Calculated properties

Calculations on a neutral Al atom on Si's site in bare Si(001)-(2×1) surface, biaxial strain +1.5% (surface supercell of 2.44 nm²) with rev-vdW-DF2//r2SCAN+rVV10 (remark: r2SCAN+rVV10 missed its lab check; a bare dimer is flat rather than buckled in some state; may include the trapping of the dopant's carrier; on this stretched face a flat dimer may be lower) yield a segregation energy from the ninth atomic layer to the top atomic layer (negative if favourable) of -1.08 eV, a segregation energy from the ninth atomic layer to the second atomic layer (negative if favourable) of -0.59 eV, a segregation energy from the ninth atomic layer to the third atomic layer (between the dimer rows) (negative if favourable) of -0.32 eV, a segregation energy from the ninth atomic layer to the third atomic layer (under a dimer row) (negative if favourable) of -0.66 eV, a segregation energy from the ninth atomic layer to the fourth atomic layer (between the dimer rows) (negative if favourable) of -0.26 eV and a segregation energy from the ninth atomic layer to the sixth atomic layer (negative if favourable) of -0.05 eV.
With RPBE//rev-vdW-DF2, we obtain for the reaction Ti(CH3)Cp2* → Ti(CH3)(Cp)* + (Cp)* on Si/Ti-terminated Ti5Si3(0001) (remark: the program warned about an electronic state; an adsorbate's ring lies on the surface, and has nearly left its metal; an earlier saddle may be higher) an activation barrier from the adsorbed reactant of 0.44 eV.